Calculated properties

Task: estimate the r2SCAN+rVV10 result for TiMnTe4 [C2/m] (under 2 GPa pressure).
Answer: net magnetic moment 0.6 μB/atom